Calculated properties

Task: estimate the r2SCAN+U result for Li12Fe4NbO32H4P7 (P1) (remark: the magnetic order is undecided).
Answer: magnetic moment 0.00 μB per atom